Simulation summary

We ran PET-OMat-S (machine-learned potential) on tetragonal Ti$_5$Rh$_3$ (space group #123) and found that its shear modulus (Hill average) is 52.21 GPa, its Young's modulus (Hill average) is 141.1 GPa, its elastic constant C11 is 201.4 GPa, its elastic constant C12 is 158.6 GPa, its elastic constant C13 is 120.9 GPa and its elastic constant C33 is 221.1 GPa.

We ran PET-MAD-S 1.6+D3(BJ) (machine-learned potential) on Ga4Al4TeSe7 (space group P3m1) and found that its shear modulus (Hill average) is 18.00 GPa, its Young's modulus (Hill average) is 44.99 GPa, its elastic constant C11 is 95.43 GPa, its elastic constant C12 is 25.79 GPa, its elastic constant C13 is 9.64 GPa and its elastic constant C33 is 31.83 GPa.

We ran rigid-ion Morse (force field) on cubic Ni$_2$SnO$_4$ (space group #227) (remark: not the ground state) and found that its shear modulus (Hill average) is 50.85 GPa, its Young's modulus (Hill average) is 138.1 GPa, its elastic constant C11 is 185.5 GPa, its elastic constant C12 is 150.0 GPa, its elastic constant C44 is 99.38 GPa and its Poisson's ratio (Hill average) is 0.358.

When rhombohedral Li$_2$Hg$_2$PSb (space group #160) is calculated with SevenNet-0 (machine-learned potential) (remark: doubtful: it relaxed to a cell whose proportions differ from the given one's by over 8%), the shear modulus (Hill average) is 10.48 GPa, the Young's modulus (Hill average) is 28.79 GPa, the elastic constant C11 is 49.12 GPa, the elastic constant C12 is 29.79 GPa, the elastic constant C13 is 31.88 GPa and the elastic constant C33 is 58.74 GPa.